{"formula": "rhombohedral Mg3Ag4In", "sg": "R-3m, rhombohedral", "xc": "r2SCAN", "interband contribution to ε2 at 3 eV": 7.7, "interband contribution to ε2 at 5 eV": 1.9}
{"formula": "tetragonal Ca4Au2N", "sg": "I4/mmm, tetragonal", "xc": "r2SCAN", "interband contribution to ε2 at 0.5 eV": 13, "interband contribution to ε2 at 0.75 eV": 16, "interband contribution to ε2 at 1 eV": 17, "interband contribution to ε2 at 1.25 eV": 32, "interband contribution to ε2 at 1.5 eV": 16, "interband contribution to ε2 at 2 eV": 6.2}